{"compound": "α-cristobalite SiO2(101) with 4.9 single silanols per nm²", "system": "band of the O-H stretch of hydrogen-bonded OH bonded to Hf and Si (one mode per cell) at the reacting site before the step O-HfCl3* + HCOOH → O-HfCl2(O2CH)* + HCl (earlier: HfCl4 binds at O-H and loses Cl as HCl), 1.6 nm² cell", "method": "PBEsol", "mean length of the bonds involved in the stretch [Å]": 0.998}